Computed values

crystal; space group; method; result
La2Zn5Sn; Cmcm; r²SCAN+rVV10; E_surf for the lowest-energy termination of the most easily formed face 0.89 J/m^2
cubic titanium tin carbide (Ti₃SnC); Pm3̄m; DFT (r2SCAN); "E_surf for the lowest-energy termination of the most easily formed face 1.00 J/m^2; work function of the most stable termination of the lowest-energy surface 4.00 eV"
orthorhombic Ce-Ga-Sn compound Ce₂Ga₃Sn₃; Pmmm; DFT (r2SCAN); "E_surf for the lowest-energy termination of the most easily formed face 0.60 J/m^2; work function of the most stable termination of the lowest-energy surface 3.79 eV"
cubic Mg-Zr compound MgZr₃; Pm3̄m; DFT (r2SCAN); "E_surf for the lowest-energy termination of the most easily formed face 0.74 J/m^2; work function of the most stable termination of the lowest-energy surface 3.01 eV"
hexagonal strontium hafnium nitride (SrHf₃N₄); P6₃/mmc; DFT (r2SCAN); "E_surf for the lowest-energy termination of the most easily formed face 1.10 J/m^2; work function of the most stable termination of the lowest-energy surface 3.25 eV"
hexagonal zirconium osmium phosphide (ZrOsP); P6̄2m; r²SCAN+rVV10; "E_surf for the lowest-energy termination of the most easily formed face 1.57 J/m^2; work function of the most stable termination of the lowest-energy surface 4.23 eV"
Ni5Ga6; P-3m1; DFT (r2SCAN); "E_surf for the lowest-energy termination of the most easily formed face 1.22 J/m^2; work function of the most stable termination of the lowest-energy surface 4.66 eV"
hexagonal tantalum cobalt silicide (Ta₂Co₃Si); P6₃/mmc; DFT (r2SCAN); E_surf for the lowest-energy termination of the most easily formed face 2.58 J/m^2
hexagonal Au-Cd-Bi compound Au₂CdBi; P6̄m2; DFT (r2SCAN); "E_surf for the lowest-energy termination of the most easily formed face 0.56 J/m^2; work function of the most stable termination of the lowest-energy surface 4.30 eV"
cubic yttrium carbide (Y₄C₃); I4̄3d; DFT (r2SCAN); E_surf for the lowest-energy termination of the most easily formed face 1.29 J/m^2
hexagonal indium titanium nitride (InTi₃N₂); P6₃/mmc; DFT (r2SCAN); "E_surf for the lowest-energy termination of the most easily formed face 1.58 J/m^2; work function of the most stable termination of the lowest-energy surface 3.55 eV"
tetragonal manganese palladium germanide (MnPd₅Ge); P4/mmm; DFT (r2SCAN); E_surf for the lowest-energy termination of the most easily formed face 1.50 J/m^2
triclinic Fe-Co-Ga compound Fe₇Co₄Ga; P1̄; DFT (r2SCAN); "E_surf for the lowest-energy termination of the most easily formed face 1.55 J/m^2; work function of the most stable termination of the lowest-energy surface 4.46 eV"
Hf2ZrAs; Cmcm; DFT (r2SCAN); "E_surf for the lowest-energy termination of the most easily formed face 1.57 J/m^2; work function of the most stable termination of the lowest-energy surface 3.49 eV"
cubic Ti-Tc-Al compound Ti₂TcAl; Fm3̄m; DFT (r2SCAN); "E_surf for the lowest-energy termination of the most easily formed face 2.12 J/m^2; work function of the most stable termination of the lowest-energy surface 4.54 eV"
cubic Y-Rh-Ag compound Y₄RhAg; F4̄3m; DFT (r2SCAN); "E_surf for the lowest-energy termination of the most easily formed face 1.05 J/m^2; work function of the most stable termination of the lowest-energy surface 3.07 eV"
MAX-phase Mo₂GaC; -; DFT (r2SCAN); "E_surf for the lowest-energy termination of the most easily formed face 1.63 J/m^2; work function of the most stable termination of the lowest-energy surface 4.29 eV"
tetragonal hafnium telluride (Hf₂Te); P4/nmm; r²SCAN+rVV10; "E_surf for the lowest-energy termination of the most easily formed face 0.24 J/m^2; work function of the most stable termination of the lowest-energy surface 3.94 eV"
1T'-TaTe2; C2/m; r²SCAN+rVV10; "E_surf for the lowest-energy termination of the most easily formed face 0.22 J/m^2; work function of the most stable termination of the lowest-energy surface 4.93 eV"
rhombohedral titanium aluminum carbide (Ti₅Al₂C₃); R3̄m; DFT (r2SCAN); "E_surf for the lowest-energy termination of the most easily formed face 1.84 J/m^2; work function of the most stable termination of the lowest-energy surface 4.25 eV"
tetragonal Cd₂GeSiAs₄; I4̄; r²SCAN+rVV10; E_surf for the lowest-energy termination of the most easily formed face 0.71 J/m^2
hexagonal La₁₀Si₈O₃; P6/mmm; DFT (r2SCAN); E_surf for the lowest-energy termination of the most easily formed face 0.76 J/m^2
Ti5Si2C3; R-3m; DFT (r2SCAN); "E_surf for the lowest-energy termination of the most easily formed face 2.01 J/m^2; work function of the most stable termination of the lowest-energy surface 4.06 eV"
BaPt; P63/mmc; rev-vdW-DF2; "E_surf for the lowest-energy termination of the most easily formed face 0.62 J/m^2; work function of the most stable termination of the lowest-energy surface 2.49 eV"